DFT results

Formula & Space group & System & Functional & Result \\
\hline
monoclinic Zn4MgCaAs4 & P2/m & biaxial ε∥ = -1.2%, (001) plane & DFT-PBEsol & longest distance from Zn to its first shell of neighbours 2.915 Å; strain normal to the (001) plane 0.780 % \\
CdZn3O4 & Cm & +2% uniaxial strain along [100] & DFT-PBE & longest distance from Zn to its first shell of neighbours 2.065 Å; mean transverse strain -0.741 % \\
triclinic SnZnCu2S3Se & P1 & uniaxial strain ε = +3.6% along [010] & DFT (r2SCAN) & longest distance from Zn to its first shell of neighbours 2.455 Å; mean transverse strain -1.343 % \\
orthorhombic Zn6AuNi5 & Pmmm & biaxial ε∥ = +2%, (100) plane & DFT-PBEsol & longest distance from Zn to its first shell of neighbours 2.950 Å; strain normal to the (100) plane -3.047 % \\
orthorhombic Zn3STe2 & C222 & biaxial ε∥ = +2.4%, (001) plane & DFT-PBEsol & longest distance from Zn to its first shell of neighbours 2.636 Å; strain normal to the (001) plane -2.821 % \\
orthorhombic Zn6CN2Te & Pmn21 & biaxial ε∥ = +2.4%, (100) plane & DFT-PBE & longest distance from Zn to its first shell of neighbours 2.061 Å; strain normal to the (100) plane -1.815 % \\
orthorhombic Zn4SSe2Te & Pmm2 & uniaxial strain ε = +1% along [100] & DFT-PBEsol & longest distance from Zn to its first shell of neighbours 2.581 Å; mean transverse strain -0.314 % \\
orthorhombic Zn3MgO4 & Pmm2 & - & DFT-PBE & longest distance from Zn to its first shell of neighbours 2.008 Å \\
triclinic H2ZnSO5 & P-1 & biaxial ε∥ = -2.4%, (100) plane & DFT (r2SCAN) & longest distance from Zn to its first shell of neighbours 2.204 Å; strain normal to the (100) plane 2.014 % \\
PdNi2ZnSb4 & P2/m & -1.5% biaxial strain in the (100) plane & DFT-PBE & longest distance from Zn to its first shell of neighbours 2.851 Å; strain normal to the (100) plane 1.391 % \\
orthorhombic Zn2Mg2TeSe3 & Fmm2 & - & DFT-PBE & longest distance from Zn to its first shell of neighbours 2.655 Å \\
ZnAl & Cm & +1% biaxial strain in the (001) plane & DFT-PBE & longest distance from Zn to its first shell of neighbours 2.869 Å; strain normal to the (001) plane -1.454 % \\